DFT results

r2SCAN predicts that an O atom (bonded to 2 In, 1 Ga and 1 Zn; to 1 In, 1 Ga and 1 Zn without the defect; 3.41 Å from the defect) at interstitial H (charge +1; as a hydroxyl; nearest metals Zn at 2.6 Å, In at 2.6 Å, In at 2.7 Å, Ga at 3.3 Å and Ga at 3.6 Å) in InGaZnO4 in a low-density amorphous state at 4.75 g/cm³ (remark: such values missed their lab check; a learned potential made the glass; includes a lasting rearrangement of the glass) has a ¹⁷O quadrupolar coupling constant C_Q of 3.19 MHz and a quadrupolar asymmetry parameter ηQ of 0.67.